At the MS-PBEl level, cubic Au$_4$In$_7$Sn in P$\bar{4}$3m shows an enthalpy of formation of -0.30 eV atom⁻¹.
According to PBEsol, Ti4Ta4CrMo in P-1 (-3.6% biaxial strain in the (001) plane) has a min. optical phonon freq. at Γ (imag. as negative) of 90.02 cm-1.
According to PBEsol, orthorhombic YNiB$_2$ in Amm2 has an enthalpy of formation of -0.34 eV atom⁻¹.
According to r²SCAN+rVV10, trigonal Hf$_3$S$_2$Se$_3$Te in P3m1 has an enthalpy of formation of -1.55 eV atom⁻¹.
At the MACE-MPA-0 (machine-learned potential) level, orthorhombic TaMoN$_2$ in Pmm2 shows a min. optical phonon freq. at Γ (imag. as negative) of 143.5 cm-1.
According to PBEsol, Pb2SnSTeSe in Imm2, No. 44 (remark: doubtful: it relaxed to a cell whose proportions differ from the given one's by over 8%) has an average volume per atom of 28.5 Å^3/atom.
According to LDA, hexagonal Sc$_2$SbBi in P6$_3$/mmc (external pressure of 1.5 GPa) has a N(E) within ~0.2 eV of E$_F$ of 0.243 states/eV per atom.
According to r2SCAN, rhombohedral Mg$_5$ZnS$_3$Se$_3$ in R3 has an enthalpy of formation of -1.44 eV atom⁻¹.
At the PET-MAD-S 1.6 (machine-learned potential) level, tetragonal Cd$_4$ZnSeTe$_4$ in I$\bar{4}$m2 shows a G$_{VRH}$ of 15.22 GPa, a modulus of elasticity (Hill average) of 40.64 GPa, a single-crystal elastic constant C11 of 65.13 GPa, a single-crystal elastic constant C12 of 22.43 GPa, a single-crystal elastic constant C13 of 35.06 GPa and a single-crystal elastic constant C33 of 54.94 GPa.
According to SCAN, cubic La$_3$ScS in Pm$\bar{3}$m has an enthalpy of formation of -0.76 eV atom⁻¹.
At the PBEsol level, SrPbSn2O6 in Imm2 shows an enthalpy of formation of -1.93 eV atom⁻¹.
According to r2SCAN, CdPbGeO4 in Pmc21 (on the lattice of CdSnGeO4) has a mean nearest-neighbor separation of 2.071 Å and an average distance from the Pb site to its 6 nearest neighbors of 2.170 Å.